Relaxed structures from a DFT study of these cases:
- Mg on Ga's site with added H near the interface of amorphous Al2O3 on β-Ga2O3(-201)
- Mg on Ga's site near the interface of amorphous Al2O3 on β-Ga2O3(-201)

They can include metastable forms and reference structures, such as a clean host or a free molecule. Learned potentials proposed many of the starting structures, and made any amorphous part.

A periodic cell (Al48Ga59HMgO162), relaxed in r2SCAN:
271
Lattice="10.5862 0 0 0.3246 10.5813 0 0 0 25.3893" pbc="T T T"
Al 0.46 9.933 0.026
Ga 5.969 8.68 0.123
Ga 3.677 6.656 0.217
Ga 9.877 2.252 0.345
Ga 7.827 0.143 0.416
Ga 1.689 4.232 0.445
O 3.379 4.853 0.816
O 5.448 6.939 0.779
O 7.606 9.073 1.03
O 0.983 2.667 1.081
O 0.399 5.514 1.068
O 4.763 9.951 1.099
O 9.591 0.466 1.174
O 3.881 1.909 1.235
O 6.204 4.018 1.157
O 8.388 6.132 1.158
O 6.651 1.432 1.259
O 2.608 7.692 1.278
O 10.488 8.489 1.304
O 1.848 10.427 1.309
O 8.809 3.385 1.4
Ga 6.456 5.881 2.019
Ga 4.341 3.759 2.084
Ga 2.078 1.598 2.228
Ga 1.04 7.185 2.245
Ga 8.691 8.021 2.181
Ga 3.213 9.273 2.165
Ga 5.069 0.789 2.418
Ga 7.27 2.895 2.48
Ga 9.381 4.944 2.475
Ga 10.844 10.108 2.627
O 4.938 5.307 3.125
O 7.121 7.357 3.149
O 2.763 3.209 3.156
O 3.317 0.382 3.294
O 5.505 2.523 3.33
O 9.895 6.713 3.254
O 7.666 4.635 3.353
O 2.076 6.026 3.419
O 4.291 8.182 3.409
O 1.49 8.829 3.404
O 9.259 9.443 3.448
O 0.63 1.074 3.482
O 6.459 10.25 3.501
O 8.329 1.76 3.592
O 10.525 3.923 3.56
Ga 3.784 6.494 3.957
Ga 5.989 8.53 4.013
Ga 10.012 2.261 4.147
Ga 1.661 4.355 4.068
Ga 7.796 0.097 4.152
Ga 9.753 6.883 5.129
Ga 3.194 0.523 5.153
Ga 5.379 2.649 5.19
Ga 7.56 4.769 5.204
Ga 1.382 8.955 5.248
O 4.899 0.958 5.705
O 7.077 3.08 5.746
O 9.267 5.204 5.715
O 0.852 7.276 5.73
O 3.071 9.431 5.74
O 4.224 3.846 5.929
O 1.494 4.489 5.929
O 6.407 5.963 5.933
O 3.665 6.608 5.861
O 8.603 8.059 5.935
O 5.863 8.709 5.892
O 7.689 0.259 5.991
O 2.061 1.723 5.951
O 9.873 2.39 5.992
O 10.791 10.171 5.97
Ga 4.851 5.386 6.937
Ga 4.096 8.354 6.942
Ga 0.506 1.137 6.98
Ga 8.11 2.024 7.009
Ga 2.681 3.256 6.969
Ga 10.293 4.143 6.979
Ga 1.899 6.238 6.957
Ga 7.052 7.49 6.952
Ga 9.233 9.588 6.981
Ga 6.257 10.481 6.965
O 2.519 7.79 7.949
O 9.32 0.776 8.001
O 6.551 1.443 7.998
O 0.921 2.904 7.989
O 8.734 3.57 8.005
O 3.111 5.023 7.977
O 0.347 5.659 7.991
O 5.281 7.12 7.965
O 7.458 9.229 7.985
O 4.719 9.895 7.964
O 1.548 0.07 8.197
O 3.73 2.189 8.188
O 5.89 4.327 8.208
O 8.09 6.421 8.197
O 10.267 8.52 8.2
Ga 3.243 0.506 8.75
Ga 5.407 2.646 8.773
Ga 7.58 4.762 8.787
Ga 9.782 6.848 8.784
Ga 1.372 8.974 8.774
Ga 2.97 5.147 9.848
Ga 5.18 7.262 9.833
Ga 9.2 0.908 9.859
Ga 0.792 3.048 9.851
Ga 7.345 9.363 9.851
O 0.302 1.371 10.416
O 2.503 3.449 10.391
O 6.883 7.673 10.409
O 9.026 9.816 10.424
O 4.656 5.604 10.46
O 3.128 0.648 10.606
O 8.038 2.113 10.627
O 5.301 2.775 10.636
O 10.215 4.236 10.632
O 1.812 6.285 10.647
O 9.662 6.988 10.647
O 4.059 8.453 10.596
O 1.195 9.157 10.603
O 6.19 10.573 10.613
O 7.472 4.889 10.654
Ga 1.352 0.261 11.61
Ga 6.483 1.523 11.634
Ga 3.531 2.382 11.631
Ga 8.672 3.657 11.646
Mg 2.421 7.907 11.612
Ga 4.629 9.96 11.602
Ga 5.717 4.512 11.657
Ga 0.283 5.775 11.667
Ga 7.919 6.633 11.68
Ga 10.101 8.74 11.652
O 1.987 1.806 12.637
O 4.148 3.945 12.644
O 4.742 1.187 12.703
O 6.927 3.304 12.726
O 6.333 6.05 12.679
O 8.527 8.177 12.661
O 2.901 9.661 12.665
O 10.711 10.282 12.657
O 7.515 0.466 12.849
O 9.696 2.584 12.844
O 9.11 5.409 12.762
O 0.636 7.516 12.793
O 5.691 8.92 12.849
O 1.289 4.666 12.87
O 3.439 6.872 13.206
Ga 9.218 0.9 13.35
Ga 0.807 2.979 13.384
Ga 7.384 9.367 13.409
Ga 2.965 5.025 13.472
Ga 5.279 7.27 13.48
H 3.015 7.287 14.02
Al 2.789 9.804 14.406
Al 4.669 1.229 14.5
Al 6.88 3.393 14.521
Al 9.13 5.495 14.58
Al 0.503 7.653 14.571
O 4.447 10.177 14.947
O 6.291 1.776 15.004
O 8.534 3.88 15.078
O 10.762 5.982 15.119
O 2.187 8.225 15.087
O 1.286 0.259 15.162
O 9.081 0.996 15.192
O 0.735 2.928 15.222
O 5.662 4.545 15.213
O 3.522 2.326 15.349
O 2.88 5.057 15.277
O 8.006 6.682 15.31
O 5.335 7.379 15.325
O 7.264 9.5 15.256
O 9.981 8.771 15.406
Al 6.439 6.076 15.944
Al 1.852 1.734 16.02
Al 7.304 0.688 16.114
Al 4.068 3.899 16.115
Al 9.632 2.74 16.211
Al 5.568 9.073 16.162
Al 10.488 10.373 16.182
Al 1.342 5.156 16.445
Al 8.457 8.304 16.434
Al 2.344 8.318 16.942
O 5.647 0.134 17.068
O 0.106 1.385 17.133
O 7.971 2.259 17.076
O 10.47 4.181 17.188
O 3.947 9.053 17.243
O 8.723 10.207 17.236
O 1.51 6.795 17.322
O 6.748 8.082 17.337
O 2.64 4.171 17.435
O 6.933 5.247 17.409
O 1.049 9.462 17.436
O 2.607 1.045 17.548
O 5.089 3.517 17.671
O 9.313 7.193 17.701
Al 4.093 0.146 17.917
Al 6.975 3.404 18.102
Al 1.08 0.431 18.287
Al 8.22 5.941 18.372
Al 3.802 4.112 18.731
Al 0.335 7.423 18.688
Al 7.791 0.541 18.818
Al 10.218 4.098 18.922
O 8.466 4.251 18.996
Al 6.624 8.27 19.114
O 6.619 1.913 19.173
O 10.709 5.744 19.55
O 2.096 7.897 19.619
O 4.363 0.44 19.666
O 4.17 5.559 19.66
O 7.483 6.807 19.723
O 4.917 8.339 19.705
O 7.542 9.633 19.703
O 9.143 0.688 19.886
O 0.467 2.867 19.859
O 10.297 8.584 19.917
O 1.167 0.164 19.954
O 3.483 2.934 20.006
Al 3.604 7.173 20.113
Al 5.21 2.062 20.283
Al 1.937 3.063 20.827
Al 4.409 9.71 20.796
Al 10.527 1.27 20.903
Al 1.226 9.097 20.853
Al 9.052 9.604 20.866
O 5.811 3.717 20.97
Al 5.028 5.296 21.34
Al 0.327 5.819 21.302
Al 7.986 6.495 21.397
O 1.663 4.655 21.672
O 9.241 5.236 21.833
O 4.087 6.86 21.797
O 2.912 9.42 21.768
O 8.643 8.032 21.926
O 10.597 10.236 21.918
O 5.391 1.47 21.978
O 1.571 1.815 21.958
O 0.902 7.324 21.998
O 6.406 6.236 22.075
O 5.545 9.312 22.08
O 9.495 2.207 22.234
O 8.141 10.552 22.313
Al 6.158 0.065 22.746
Al 5.607 3.132 22.766
O 4.288 4.406 22.767
Al 5.481 7.639 22.827
Al 8.891 3.733 22.895
Al 9.257 0.644 23.215
Al 2.647 4.754 23.175
O 7.193 3.7 23.491
Al 3.101 9.405 23.559
Al 1.737 1.713 23.683
Al 0.976 7.366 23.733
Al 8.624 8.284 23.678
O 6.915 7.957 23.992
O 3.055 0.526 24.102
O 2.06 3.401 24.153
O 2.191 6.13 24.213
O 9.864 7.034 24.237
O 4.266 8.154 24.186
O 1.522 8.948 24.259
O 0.235 1.021 24.357
O 5.273 2.414 24.41
O 9.755 4.142 24.405
O 9.41 9.723 24.399
O 6.199 10.493 24.501
O 8.258 1.666 24.674
Al 4.49 0.966 25.147
Al 6.822 2.878 25.15
Al 9.583 5.651 25.296

A periodic cell (Al48Ga59HMgO162), relaxed in r2SCAN:
271
Lattice="10.5862 0 0 0.3246 10.5813 0 0 0 25.3893" pbc="T T T"
Al 0.456 9.944 0.025
Ga 5.966 8.69 0.121
Ga 3.675 6.668 0.214
Ga 9.875 2.265 0.342
Ga 7.824 0.153 0.415
Ga 1.687 4.246 0.44
O 3.374 4.867 0.825
O 5.444 6.952 0.786
O 7.599 9.087 1.037
O 0.98 2.684 1.089
O 0.392 5.524 1.074
O 4.76 9.964 1.104
O 9.588 0.478 1.177
O 3.877 1.923 1.241
O 6.206 4.03 1.162
O 8.383 6.142 1.162
O 6.65 1.443 1.267
O 2.607 7.701 1.284
O 10.485 8.5 1.307
O 1.845 10.441 1.313
O 8.814 3.395 1.412
Ga 6.456 5.893 2.018
Ga 4.338 3.772 2.088
Ga 2.075 1.614 2.232
Ga 1.036 7.196 2.243
Ga 8.689 8.033 2.179
Ga 3.209 9.287 2.164
Ga 5.067 0.803 2.418
Ga 7.272 2.908 2.482
Ga 9.384 4.954 2.475
Ga 10.841 10.124 2.625
O 4.938 5.32 3.128
O 2.761 3.222 3.17
O 7.121 7.369 3.153
O 3.314 0.397 3.3
O 5.507 2.538 3.333
O 9.892 6.724 3.256
O 7.674 4.646 3.365
O 2.069 6.041 3.43
O 4.285 8.199 3.413
O 1.487 8.844 3.404
O 0.627 1.088 3.489
O 9.259 9.454 3.454
O 6.454 10.265 3.506
O 8.328 1.776 3.602
O 10.52 3.942 3.58
Ga 3.782 6.507 3.95
Ga 5.985 8.544 4.008
Ga 7.794 0.11 4.149
Ga 1.658 4.369 4.077
Ga 10.011 2.275 4.156
Ga 9.746 6.905 5.122
Ga 3.193 0.54 5.157
Ga 5.385 2.664 5.19
Ga 7.574 4.782 5.213
Ga 1.375 8.979 5.243
O 4.896 0.977 5.711
O 0.84 7.302 5.731
O 3.062 9.449 5.748
O 7.08 3.099 5.757
O 9.275 5.233 5.75
O 4.222 3.86 5.92
O 1.488 4.519 5.949
O 6.404 5.977 5.921
O 3.654 6.62 5.861
O 8.596 8.073 5.937
O 5.853 8.724 5.888
O 7.686 0.276 5.989
O 2.058 1.745 5.955
O 9.876 2.417 6.005
O 10.789 10.195 5.971
Ga 4.861 5.393 6.924
Ga 1.907 6.263 6.927
Ga 7.032 7.511 6.94
Ga 0.502 1.161 6.984
Ga 8.116 2.048 7.018
Ga 2.689 3.263 6.968
Ga 10.3 4.173 7.014
Ga 4.087 8.372 6.951
Ga 9.221 9.616 6.969
Ga 6.255 10.497 6.964
O 9.323 0.798 8.002
O 6.561 1.449 8.001
O 0.925 2.939 8.011
O 8.738 3.597 8.023
O 3.123 5.024 7.969
O 5.266 7.129 7.96
O 2.498 7.802 7.955
O 7.45 9.239 7.982
O 4.714 9.915 7.958
O 0.367 5.727 8.054
O 1.554 0.101 8.197
O 3.739 2.205 8.198
O 5.887 4.323 8.206
O 8.049 6.425 8.186
O 10.253 8.556 8.192
Ga 3.252 0.52 8.772
Ga 5.424 2.638 8.795
Ga 7.565 4.767 8.816
Ga 9.705 6.906 8.763
Ga 1.362 9.018 8.765
H 1.319 6.334 9.654
Ga 3.139 5.005 9.823
Ga 5.178 7.284 9.835
Ga 9.202 0.905 9.865
Ga 0.791 3.045 9.881
Ga 7.34 9.373 9.852
O 0.309 1.357 10.415
O 2.516 3.416 10.411
O 4.726 5.593 10.443
O 6.89 7.673 10.395
O 9.032 9.807 10.406
O 1.816 6.218 10.484
O 4.038 8.486 10.537
O 5.86 -0.001 10.604
O 3.13 0.651 10.621
O 8.038 2.107 10.627
O 9.69 6.973 10.637
O 1.204 9.114 10.6
O 5.309 2.778 10.653
O 10.223 4.239 10.663
O 7.487 4.892 10.679
Ga 1.361 0.257 11.632
Ga 6.482 1.514 11.649
Ga 10.1 8.732 11.645
Ga 4.629 9.95 11.607
Ga 3.546 2.372 11.69
Ga 8.664 3.634 11.658
Ga 5.719 4.519 11.739
Ga 7.875 6.637 11.712
Mg 2.461 7.909 11.667
Ga 0.184 5.759 11.791
O 1.98 1.808 12.642
O 8.528 8.173 12.643
O 10.711 10.267 12.643
O 4.754 1.17 12.719
O 6.942 3.288 12.744
O 4.139 3.934 12.666
O 6.341 6.059 12.72
O 2.903 9.668 12.666
O 7.526 0.44 12.838
O 9.715 2.576 12.845
O 1.329 4.675 12.828
O 9.099 5.403 12.797
O 0.637 7.47 12.766
O 5.685 8.893 12.823
O 3.488 6.788 12.917
Ga 9.226 0.889 13.354
Ga 0.828 3.002 13.394
Ga 7.364 9.342 13.408
Ga 2.996 5.14 13.475
Ga 5.144 7.256 13.462
Al 2.798 9.738 14.42
Al 4.676 1.198 14.521
Al 6.887 3.37 14.543
Al 9.132 5.482 14.626
Al 0.557 7.624 14.576
O 4.458 10.142 14.946
O 6.302 1.75 15.007
O 8.541 3.859 15.094
O 0.19 5.955 15.114
O 2.161 8.23 15.131
O 1.298 0.238 15.151
O 9.088 0.976 15.191
O 0.742 2.914 15.223
O 5.665 4.52 15.212
O 2.879 5.028 15.279
O 8.011 6.671 15.324
O 5.331 7.366 15.312
O 7.266 9.483 15.251
O 3.531 2.297 15.358
O 9.99 8.742 15.388
Al 6.427 6.067 15.924
Al 1.86 1.708 16.012
Al 7.312 0.656 16.112
Al 4.064 3.882 16.108
Al 9.645 2.716 16.221
Al 5.561 9.044 16.16
Al 10.508 10.341 16.166
Al 1.359 5.143 16.45
Al 8.463 8.29 16.426
Al 2.342 8.3 16.937
O 5.65 0.117 17.067
O 0.112 1.364 17.126
O 7.977 2.231 17.09
O 10.475 4.166 17.189
O 8.729 10.183 17.23
O 1.512 6.775 17.34
O 6.748 8.071 17.336
O 3.947 9.037 17.255
O 2.642 4.156 17.442
O 6.927 5.238 17.396
O 2.608 1.024 17.548
O 1.041 9.44 17.451
O 5.091 3.506 17.671
O 9.313 7.184 17.702
Al 4.095 0.129 17.917
Al 6.973 3.396 18.098
Al 1.081 0.412 18.284
Al 8.206 5.94 18.363
Al 3.808 4.107 18.73
Al 0.332 7.423 18.684
Al 7.793 0.545 18.805
Al 10.214 4.101 18.921
O 8.461 4.251 18.991
Al 6.624 8.271 19.108
O 6.617 1.911 19.178
O 10.705 5.743 19.554
O 2.096 7.897 19.633
O 4.363 0.437 19.668
O 4.173 5.556 19.663
O 7.477 6.805 19.72
O 4.92 8.337 19.713
O 7.541 9.636 19.699
O 9.139 0.688 19.886
O 0.46 2.87 19.864
O 10.294 8.582 19.921
O 1.163 0.166 19.956
O 3.485 2.934 20.011
Al 3.605 7.171 20.112
Al 5.207 2.059 20.284
Al 1.935 3.066 20.824
Al 4.405 9.708 20.797
Al 10.523 1.272 20.898
Al 1.224 9.097 20.852
Al 9.049 9.606 20.858
O 5.811 3.717 20.976
Al 5.028 5.297 21.341
Al 0.325 5.822 21.302
Al 7.984 6.496 21.393
O 1.662 4.658 21.673
O 9.239 5.24 21.839
O 4.084 6.86 21.801
O 2.907 9.425 21.773
O 8.637 8.035 21.924
O 10.593 10.24 21.921
O 5.386 1.473 21.984
O 1.569 1.82 21.959
O 0.898 7.325 22.005
O 6.406 6.239 22.078
O 5.536 9.315 22.088
O 9.491 2.211 22.237
O 8.136 10.551 22.319
Al 6.153 0.068 22.748
Al 5.604 3.136 22.766
O 4.288 4.412 22.773
Al 5.479 7.64 22.826
Al 8.887 3.738 22.896
Al 9.256 0.647 23.21
Al 2.645 4.761 23.172
O 7.19 3.707 23.495
Al 3.098 9.411 23.56
Al 1.734 1.72 23.681
Al 0.971 7.372 23.737
Al 8.62 8.295 23.672
O 6.912 7.965 23.995
O 3.051 0.531 24.107
O 2.059 3.407 24.155
O 2.185 6.132 24.22
O 9.858 7.044 24.242
O 4.261 8.157 24.192
O 1.52 8.954 24.265
O 0.233 1.03 24.361
O 5.268 2.423 24.415
O 9.751 4.146 24.412
O 9.406 9.731 24.404
O 6.197 10.502 24.506
O 8.255 1.677 24.68
Al 4.485 0.976 25.148
Al 6.817 2.887 25.15
Al 9.576 5.659 25.297

A periodic cell (Al48Ga59HMgO162), relaxed in r2SCAN:
271
Lattice="10.5862 0 0 0.3246 10.5813 0 0 0 25.3893" pbc="T T T"
Al 0.453 9.939 0.025
Ga 5.962 8.681 0.123
Ga 3.669 6.66 0.215
Ga 9.867 2.26 0.342
Ga 7.819 0.144 0.416
Ga 1.678 4.241 0.439
O 3.367 4.859 0.825
O 5.438 6.942 0.789
O 7.593 9.079 1.041
O 0.972 2.677 1.086
O 0.386 5.52 1.074
O 4.756 9.952 1.106
O 9.583 0.471 1.178
O 3.872 1.913 1.237
O 6.192 4.018 1.165
O 8.375 6.135 1.165
O 6.641 1.43 1.269
O 2.601 7.693 1.285
O 10.476 8.494 1.311
O 1.84 10.432 1.311
O 8.797 3.385 1.409
Ga 6.444 5.883 2.024
Ga 4.329 3.76 2.086
Ga 2.068 1.603 2.223
Ga 1.027 7.188 2.243
Ga 8.678 8.025 2.188
Ga 3.203 9.277 2.163
Ga 5.062 0.789 2.416
Ga 7.257 2.893 2.484
Ga 9.367 4.947 2.478
Ga 10.83 10.113 2.626
O 4.927 5.309 3.13
O 2.753 3.209 3.162
O 7.108 7.361 3.162
O 3.307 0.388 3.294
O 5.493 2.518 3.341
O 9.881 6.717 3.261
O 7.652 4.635 3.358
O 2.061 6.033 3.425
O 4.276 8.191 3.421
O 1.478 8.834 3.404
O 0.621 1.076 3.486
O 9.248 9.447 3.458
O 6.442 10.256 3.522
O 8.314 1.762 3.603
O 10.51 3.929 3.566
Ga 3.771 6.497 3.951
Ga 5.974 8.536 4.022
Ga 10 2.264 4.142
Ga 1.648 4.359 4.064
Ga 7.784 0.099 4.164
Ga 3.171 0.535 5.145
Ga 9.738 6.888 5.134
Ga 5.363 2.638 5.2
Ga 7.544 4.766 5.206
Ga 1.358 8.966 5.243
O 4.869 0.953 5.742
O 9.248 5.21 5.721
O 0.835 7.288 5.738
O 3.046 9.447 5.742
O 7.058 3.08 5.757
O 4.211 3.853 5.917
O 1.48 4.502 5.925
O 6.393 5.969 5.927
O 3.654 6.621 5.862
O 8.581 8.064 5.94
O 5.832 8.719 5.914
O 7.661 0.258 6.005
O 2.046 1.734 5.953
O 9.855 2.395 5.989
O 10.765 10.176 5.97
Ga 4.842 5.379 6.927
Ga 4.072 8.348 6.909
Ga 0.478 1.152 6.968
Ga 8.086 2.022 7.017
Ga 2.66 3.281 6.956
Ga 10.277 4.148 6.978
Ga 1.881 6.251 6.967
Ga 7.044 7.484 6.955
Ga 9.209 9.595 6.986
Ga 6.226 10.477 7.001
O 9.298 0.777 8.002
O 6.523 1.442 8.014
O 0.911 2.915 7.986
O 8.727 3.562 8.007
O 3.104 5.042 7.972
O 0.327 5.667 7.984
O 5.278 7.115 7.962
O 2.509 7.815 7.955
O 7.423 9.229 8.006
O 4.649 9.88 8.03
O 1.512 0.087 8.187
O 3.726 2.232 8.176
O 5.892 4.331 8.208
O 8.073 6.414 8.21
O 10.237 8.517 8.2
Ga 3.185 0.588 8.73
Ga 5.401 2.662 8.802
Ga 7.587 4.745 8.81
Ga 9.767 6.842 8.806
Ga 1.33 8.988 8.767
H 4.05 8.955 9.599
Ga 5.317 7.103 9.815
Ga 9.206 0.911 9.865
Ga 0.785 3.057 9.853
Ga 2.951 5.157 9.851
Ga 7.352 9.369 9.879
O 0.314 1.369 10.398
O 2.505 3.45 10.376
O 4.666 5.547 10.446
O 6.919 7.666 10.432
O 4.14 8.468 10.44
O 9.043 9.813 10.421
O 3.14 0.63 10.596
O 8.048 2.122 10.623
O 10.209 4.246 10.62
O 1.779 6.315 10.583
O 1.236 9.151 10.601
O 6.193 10.575 10.637
O 5.299 2.765 10.66
O 7.468 4.885 10.671
O 9.659 6.989 10.661
Ga 1.362 0.267 11.607
Ga 6.509 1.539 11.645
Ga 3.528 2.429 11.66
Ga 8.684 3.662 11.662
Ga 5.71 4.516 11.739
Ga 0.294 5.778 11.668
Ga 7.93 6.622 11.741
Mg 2.406 7.869 11.68
Ga 10.108 8.735 11.669
Ga 4.661 10.069 11.725
O 1.99 1.812 12.618
O 2.943 9.656 12.642
O 10.727 10.286 12.641
O 4.744 1.185 12.728
O 6.94 3.288 12.741
O 4.138 3.942 12.681
O 6.351 6.06 12.708
O 8.533 8.185 12.667
O 7.529 0.453 12.843
O 9.725 2.58 12.834
O 1.32 4.679 12.843
O 9.125 5.397 12.776
O 0.63 7.516 12.791
O 5.692 8.889 12.808
O 3.521 6.821 12.918
Ga 9.234 0.9 13.352
Ga 0.837 3.006 13.387
Ga 7.37 9.354 13.413
Ga 2.986 5.17 13.455
Ga 5.173 7.251 13.481
Al 2.806 9.736 14.409
Al 4.678 1.213 14.538
Al 6.897 3.379 14.541
Al 9.152 5.487 14.6
Al 0.556 7.637 14.584
O 4.467 10.148 14.934
O 6.307 1.76 15.006
O 1.313 0.244 15.141
O 8.553 3.867 15.081
O 0.198 5.967 15.121
O 2.168 8.238 15.132
O 9.094 0.982 15.189
O 0.747 2.913 15.217
O 5.677 4.53 15.209
O 2.887 5.047 15.267
O 8.026 6.673 15.316
O 5.351 7.373 15.323
O 7.268 9.493 15.253
O 3.533 2.309 15.363
O 9.993 8.754 15.401
Al 6.447 6.068 15.925
Al 1.863 1.713 16.01
Al 7.319 0.67 16.114
Al 4.068 3.901 16.099
Al 9.652 2.728 16.214
Al 5.572 9.053 16.165
Al 10.512 10.351 16.169
Al 1.368 5.157 16.442
Al 8.471 8.293 16.429
Al 2.349 8.311 16.936
O 5.65 0.129 17.062
O 0.119 1.371 17.122
O 7.982 2.248 17.077
O 10.486 4.171 17.185
O 8.729 10.197 17.236
O 1.52 6.786 17.341
O 6.759 8.081 17.34
O 3.955 9.046 17.252
O 2.652 4.171 17.433
O 6.94 5.244 17.398
O 1.05 9.452 17.45
O 2.613 1.034 17.549
O 5.099 3.515 17.666
O 9.32 7.189 17.705
Al 4.099 0.137 17.918
Al 6.98 3.401 18.093
Al 1.087 0.422 18.286
Al 8.219 5.941 18.366
Al 3.814 4.11 18.724
Al 0.34 7.423 18.686
Al 7.795 0.54 18.812
Al 10.223 4.1 18.917
O 8.47 4.251 18.991
Al 6.629 8.269 19.112
O 6.623 1.912 19.173
O 10.71 5.743 19.554
O 2.1 7.898 19.636
O 4.368 0.437 19.669
O 4.177 5.556 19.664
O 7.484 6.803 19.722
O 4.923 8.335 19.713
O 7.543 9.634 19.705
O 9.142 0.687 19.89
O 0.466 2.868 19.861
O 10.299 8.582 19.922
O 1.166 0.167 19.957
O 3.49 2.934 20.005
Al 3.608 7.169 20.113
Al 5.214 2.06 20.282
Al 1.941 3.063 20.822
Al 4.409 9.707 20.797
Al 10.527 1.272 20.9
Al 1.228 9.099 20.852
Al 9.053 9.603 20.862
O 5.815 3.715 20.977
Al 5.03 5.294 21.341
Al 0.328 5.818 21.302
Al 7.986 6.494 21.395
O 1.665 4.655 21.672
O 9.241 5.237 21.84
O 4.085 6.857 21.803
O 2.91 9.424 21.773
O 8.639 8.032 21.926
O 10.596 10.238 21.923
O 5.39 1.471 21.983
O 1.571 1.819 21.958
O 0.898 7.32 22.006
O 6.407 6.236 22.078
O 5.539 9.312 22.089
O 9.492 2.209 22.24
O 8.138 10.548 22.32
Al 6.154 0.065 22.749
Al 5.605 3.132 22.766
O 4.288 4.407 22.773
Al 5.479 7.637 22.827
Al 8.888 3.736 22.897
Al 9.256 0.644 23.212
Al 2.646 4.756 23.173
O 7.19 3.705 23.497
Al 3.096 9.406 23.561
Al 1.732 1.716 23.681
Al 0.969 7.366 23.737
Al 8.618 8.289 23.674
O 6.911 7.958 23.998
O 3.049 0.527 24.107
O 2.056 3.403 24.155
O 2.184 6.127 24.22
O 9.856 7.039 24.245
O 4.261 8.153 24.193
O 1.518 8.948 24.266
O 0.23 1.025 24.361
O 5.269 2.417 24.414
O 9.748 4.142 24.415
O 9.404 9.726 24.405
O 6.195 10.495 24.507
O 8.25 1.67 24.681
Al 4.484 0.971 25.146
Al 6.817 2.884 25.151
Al 9.571 5.656 25.3
